{"formula": "Cl4LiLu", "sg": "I41/a, no. 88", "xc": "mBEEF", "volume [Å³ per atom]": 22.5}
{"formula": "Nb3V2Te4", "sg": "Cm", "xc": "HSE", "calculated band gap [eV]": 0.00}
{"formula": "BiFSrZn", "sg": "P4/nmm, no. 129", "case": "+1% biaxial strain in the (001) plane", "xc": "r²SCAN", "lattice constant a [Å]": 4.412, "lattice constant c [Å]": 9.437, "density [g/cm³]": 6.887, "mean distance to the nearest neighbour [Å]": 2.674, "shortest distance from Sr to its first shell of neighbours [Å]": 2.537, "longest distance from Sr to its first shell of neighbours [Å]": 2.537}
{"formula": "NiSe4Y5", "sg": "I4/m, no. 87", "xc": "WC", "density of states within about 0.2 eV of the Fermi level [states/eV per atom]": 0.662}
{"formula": "ordered In0.5Al0.5Te", "sg": "Cm, no. 8", "case": "+3% uniaxial strain along [100]", "xc": "HSE", "lattice constant a [Å]": 7.105, "lattice constant b [Å]": 12.50, "lattice constant c [Å]": 6.866, "density [g/cm³]": 5.016, "mean distance to the nearest neighbour [Å]": 2.779, "shortest distance from In to its first shell of neighbours [Å]": 3.253}
{"formula": "AgAuPd2Sn2", "sg": "P3m1, no. 156", "xc": "PET-OMat-S (machine-learned potential)", "elastic constant C11 [GPa]": 129.9, "elastic constant C12 [GPa]": 99.29, "elastic constant C13 [GPa]": 78.73, "elastic constant C33 [GPa]": 131.0, "elastic constant C44 [GPa]": 12.21}
{"formula": "ordered Cd0.8Zn0.2S0.8Te0.2", "sg": "Imm2, no. 44", "xc": "HSE", "calculated smallest direct gap [eV]": 1.522}
{"formula": "CrF5Ti", "sg": "Immm, no. 71", "xc": "r²SCAN", "net moment [μB per atom]": 0.71, "experiment": "CrF5Ti (phase not stated): saturation moment per atom = 0.243 μB (4.2 K)"}
{"formula": "ordered Cs2.5K0.5As", "sg": "P-6m2, no. 187", "xc": "SevenNet-0 (machine-learned potential)", "elastic constant C44 [GPa]": 5.04, "Poisson's ratio (Hill average)": 0.335, "longitudinal speed of sound in a polycrystal [km/s]": 2.032, "transverse speed of sound in a polycrystal [km/s]": 1.012, "elastic Debye temperature [K]": 92.61}
{"formula": "HfNbO6Pb2", "sg": "Fm-3m, no. 225", "xc": "SevenNet-l3i5 (machine-learned potential)", "remark": "without LO-TO splitting", "top optical phonon [cm⁻¹]": 739}
{"formula": "Mg2OSc6", "sg": "Fm-3m, no. 225", "case": "at 6 GPa", "xc": "r²SCAN", "lattice constant a [Å]": 8.860, "density [g/cm³]": 3.193, "mean distance to the nearest neighbour [Å]": 2.399, "shortest distance from Mg to its first shell of neighbours [Å]": 3.133, "longest distance from Mg to its first shell of neighbours [Å]": 3.133, "change in volume [%]": -7.590}
{"formula": "AuTa4", "sg": "Fmmm, no. 69", "xc": "GGA-PBEsol", "calculated band gap [eV]": 0.00}
{"formula": "SeSn3Te2", "sg": "Immm, no. 71", "xc": "GGA-PBEsol", "volume [Å³ per atom]": 29.5}
{"formula": "CO2", "sg": "Fm-3m, no. 225", "xc": "TASK", "density of states within about 0.2 eV of the Fermi level [states/eV per atom]": 0.592, "mean Fermi velocity [10⁵ m/s]": 4.162}
{"formula": "AlCuTe2", "sg": "Pm, no. 6", "xc": "rev-vdW-DF2", "lattice constant a [Å]": 4.113, "lattice constant b [Å]": 4.105, "lattice constant c [Å]": 6.208, "density [g/cm³]": 5.479, "mean distance to the nearest neighbour [Å]": 2.658, "β of the conventional cell [°]": 91.03, "experiment": "AlCuTe2 (chalcopyrite, I-42d): density = 5.5 g/cm³"}
{"formula": "scheelite-type BaWO4", "sg": "I41/a", "case": "+2% biaxial strain in the (100) plane", "xc": "r²SCAN", "volume [Å³ per atom]": 17.2}
{"formula": "As2Bi3SbY6", "sg": "C2/m, no. 12", "xc": "HSE", "density of states within about 0.4 eV of the Fermi level [states/eV per atom]": 0.102}
{"formula": "Cu6TiY", "sg": "Pmm2, no. 25", "xc": "GGA-PBEsol", "calculated band gap [eV]": 0.00}
{"formula": "Al2Ga6Sc", "sg": "P6/mmm, no. 191", "xc": "r²SCAN", "volume [Å³ per atom]": 17.3}
{"formula": "AuCaLaZn", "sg": "F-43m, no. 216", "xc": "HSE", "calculated band gap [eV]": 0.00}
{"formula": "Hg3PbTe4", "sg": "Amm2, no. 38", "case": "Imm2 order", "xc": "rMS-RPBEl", "remark": "doubtful: it includes the strain energy of another functional's geometry", "energy relative to the Amm2 order [meV/atom]": 0.054}
{"formula": "Bi5O14Sb3", "sg": "P-1, no. 2", "xc": "HSE", "calculated smallest direct gap [eV]": 2.199}
{"formula": "FeCo7", "sg": "Fm-3m", "case": "+2% biaxial strain in the (001) plane", "xc": "MS-B86bl", "density of states within about 0.2 eV of the Fermi level [states/eV per atom]": 0.558, "spin polarisation near the Fermi level [%]": -53.96, "largest spin moment on one atom [μB]": 2.842, "energy relative to the unstrained cell [meV/atom]": 5.450, "mean in-plane stress, positive in tension [GPa]": 3.957}
{"formula": "FeNiPd", "sg": "Amm2, no. 38", "xc": "r²SCAN", "density of states within about 0.2 eV of the Fermi level [states/eV per atom]": 0.682, "spin polarisation near the Fermi level [%]": -59.96, "largest spin moment on one atom [μB]": 3.167}
{"formula": "Ga2O6Sr3", "sg": "R-3c, no. 167", "xc": "r²SCAN", "volume [Å³ per atom]": 15.6}
{"formula": "Co2Ni6Pd", "sg": "C2/m, no. 12", "xc": "r²SCAN", "net moment [μB per atom]": 0.94}
{"formula": "Ca2O4Si", "sg": "P21/m, no. 11", "xc": "HSE", "calculated smallest direct gap [eV]": 6.387}
{"formula": "Ca4NiSe5", "sg": "R-3m, no. 166", "xc": "r²SCAN", "density [g/cm³]": 4.240, "mean distance to the nearest neighbour [Å]": 2.864, "lattice constant a [Å]": 4.089, "lattice constant c [Å]": 49.81, "mean distance from the Ni site to its 6 nearest neighbours [Å]": 2.692}
{"formula": "Si2W", "sg": "Pnma, no. 62", "xc": "LDA", "density of states within about 0.4 eV of the Fermi level [states/eV per atom]": 0.104}
{"formula": "CCo3Ga", "sg": "Pm-3m, no. 221", "xc": "HSEsol+SOC", "remark": "doubtful: the average over energy may be far from the value at the Fermi level itself, and can even change the other way", "density of states within about 0.2 eV of the Fermi level [states/eV per atom]": 0.173}
{"formula": "Mg5S2SeTe2", "sg": "Cm", "xc": "GGA-PBEsol", "energy of formation [eV per atom]": -1.11}
{"formula": "BiCsKMg2Sb", "sg": "Aem2, no. 39", "case": "on the lattice of RbKMg2BiSb", "xc": "HSE", "mean distance to the nearest neighbour [Å]": 3.184, "mean distance from the Cs site to its first shell of neighbours [Å]": 3.933}